Crystal, System, Theory, Remark, Result
a-InGaZnO₄ obtained at a quenching rate of 3 K ps⁻¹, "O atom (bonded to 2 In and 1 Ga; to 2 In and 2 Ga without the defect; 3.17 Å from the defect) at an O vacancy holding one H (charge -1; as H on metal; the missing O was bonded to 1 In, 1 Ga and 2 Zn; nearest metals Zn at 1.3 Å, Ga at 1.9 Å, Zn at 1.9 Å, In at 2.6 Å and Ga at 3.2 Å)", LAK on r2SCAN geometries, "such values missed their lab check; a learned potential made the glass; it may ionize in a larger cell; metals trap two of the electrons, and in HSE06 such forms are almost never as stable as charge +1", nuclear quadrupole coupling constant C_Q of ¹⁷O -3.73 MHz
a-In-Zn-O (cation ratio In:Zn = 1:5), "O atom (bonded to 4 Zn; 2.76 Å from the defect) at interstitial H (charge -1; as H on metal; nearest metals Zn at 1.6 Å, Zn at 1.7 Å, Zn at 2.4 Å, Zn at 2.5 Å and In at 3.1 Å)", r2SCAN meta-GGA, "such values missed their lab check; a learned potential made the glass; usually not the lowest form at this charge; the sign means little, as η is near 1", nuclear quadrupole coupling constant C_Q of ¹⁷O -0.87 MHz; asymmetry parameter η of the electric field gradient tensor 0.96